formula & symmetry & case & functional & remark & result & lab value \\
\hline
CdMgTe2 & P-4m2 & - & DFT-PBEsol & - & volume 33.6 Å³/atom & - \\
GaInSeTe & Cm & nanosheet, thickness of 2 layers & PBE+D3(BJ) & - & cleavage energy 0.28 J/m2 & - \\
CSi7 & P-43m & - & DFT-PBE & - & density of states within about 0.4 eV of the Fermi level 0.071 states/eV per atom & - \\
Al4CuRh & I422 & (100) facet, 5.9 Å thick & DFT-PBEsol & doubtful & density of states within about 0.2 eV of the Fermi level 0.433 states/eV per atom & - \\
MgO & - & - & DFT-PBEsol & - & calculated smallest direct gap 4.300 eV & band gap 8.0 eV (rock-salt, approximate value) \\
AlO3Sc & R32 & - & DFT-PBEsol & - & density 3.959 g/cm³; mean distance to the nearest neighbour 1.956 Å; lattice constant a 5.068 Å; lattice constant c 13.57 Å; mean distance from Al to its 6 nearest neighbours 1.952 Å & AlO3Sc (perovskite, Pnma): density 4.28 g/cm³ \\
ZrTiSiGe & P21/m & - & PET-MAD-S 1.6 (machine-learned potential) & - & volume 16.8 Å³/atom & - \\
GeO3Pb & C2/m & - & DFT-PBEsol & - & transverse speed of sound in a polycrystal 1.542 km/s; elastic Debye temperature 216.5 K & - \\